Calculated properties

crystal & symmetry & system & functional & remark & result \\
\hline
Zn2Ge2AsP3 & C2 & - & DFT-r2SCAN & - & calculated density 4.49 g/cm^3; energy relative to competing phases 3 meV/atom; cohesive energy E$_{c}$ 3.23 eV atom⁻¹ \\
orthorhombic Ta$_{3}$O$_{8}$ & #51 & - & DFT-r2SCAN & - & K$_{0}$ 190 GPa \\
rhombohedral K$_{3}$SbSe$_{4}$ & #161 & (01$\bar{1}$2) facet & DFT-r2SCAN & - & specific surface energy 0.29 J m-2 \\
A15 IrV$_{3}$ & - & (110) facet & DFT-r2SCAN & - & vacuum work function 4.13 eV \\
Heusler MnCo$_{2}$Si & - & (331) facet & DFT-r2SCAN & - & specific surface energy 2.65 J m-2 \\
trigonal Pt$_{2}$BiTe$_{3}$ & #164 & wavelength: 633, thickness: 10 & r2SCAN+rVV10, for the best-conducting or the mean polarisation & - & lowest plasmon excitation energy (polarization-averaged or polarized along the best-conducting direction) 18.37 eV \\
orthorhombic PdCaGe$_{2}$ & #63 & - & DFT-r2SCAN & - & formation energy -0.65 eV atom⁻¹ \\
alpha-As$_{2}$Te$_{3}$ & - & (201) facet & r2SCAN+rVV10 & - & specific surface energy 0.22 J m-2 \\
rhombohedral Pt$_{4}$La$_{3}$ & #148 & - & DFT-r2SCAN & - & K$_{0}$ 98 GPa \\
tetragonal CuY$_{5}$S$_{4}$ & #87 & temperature: 300, mass of: Cu, mass: 254.0 & Boltzmann equation in the hybrid HSE06, with Cu's mass set to 254 & without scattering by electrons; metallic, and in good metals electrons carry most of the heat; the lattice part leaves out scattering by electrons, so may be too high & κ$_{L}$ along b at 300 K (BTE, HSE06, one element's mass modified) 8.91 W/(m·K); HSE06 phonon thermal conductivity in the c direction at 300 K from the Boltzmann transport equation with the mass of one atomic species changed 12.46 W/(m·K) \\
cubic Tl$_{2}$Y$_{6}$N & #225 & - & DFT-r2SCAN & - & formation energy -0.68 eV atom⁻¹ \\
triclinic Sm₃AuO₆ & P1̄ & - & DFT-HSE06 & - & ε$_{∞}$ 4.37; frequency of the lowest-lying optic mode at the zone centre 71 cm^-1; maximum zone-center phonon frequency with LO-TO splitting 685 cm^-1 \\
triclinic TiGaF$_{6}$ & #2 & - & r2SCAN+U & without LO-TO splitting & highest optical phonon frequency at Γ 648 cm^-1 \\
orthorhombic CrGaSe$_{3}$ & #62 & gap: own, wavelength: 365, period: 100, width: 30, height: 150 & r2SCAN with the gap of VASP's r2SCAN+rVV10, with independent particles & - & n (film, λ = 365 nm) 3.09; thin-film extinction coefficient (k) at λ = 365 nm 1.18 \\
tetragonal PbBaCl$_{2}$F$_{2}$ & #99 & - & r2SCAN+rVV10 & - & volume 21.4 Å^3/atom \\
rhombohedral ZnHgTeSe & #160 & - & r2SCAN+rVV10 & - & calculated density 6.90 g/cm^3; energy relative to competing phases 83 meV/atom; cohesive energy E$_{c}$ 2.32 eV atom⁻¹ \\